Simulation summary

r²SCAN+rVV10 predicts that a (100)-oriented surface of yttrium copper telluride YCuTe2 [P2/m] has an ionization potential of 5.03 eV. r2SCAN gives a (100)-oriented surface of As4O15Ta2 [P2_1] an ionization potential of 8.54 eV. r2SCAN gives a (01-12)-oriented surface of magnesium iridium oxide Mg3IrO6 [R-3] an ionization potential of 5.52 eV. r²SCAN+rVV10 gives a (010)-oriented surface of ordered CdSe0.75S0.25 [Pmn2_1] an ionization potential of 5.98 eV. r2SCAN predicts that a (100)-oriented surface of silver rhodium sulfide AgRhS2 [P2_1/m] has an ionization potential of 5.54 eV. r2SCAN gives a (10-10)-oriented surface of CuLa3Se7Si [P6_3] an ionization potential of 5.38 eV. r²SCAN+rVV10 predicts that the (0001) surface of LiGdTe2 [R-3m] has an ionization potential of 4.46 eV. r²SCAN+rVV10 gives the (111) surface of bixbyite In2O3 [Ia-3] an ionization potential of 6.46 eV. Measurements on In2O3 (Ia-3) find an ionisation energy of 8.15 eV.